First-principles data

1. reaction NO* → N* + O* on Al/Cu-terminated η2-CuAl(001) (axes b < c < a): RPBE//rev-vdW-DF2 reaction barrier measured from the adsorbed reactant 0.19 eV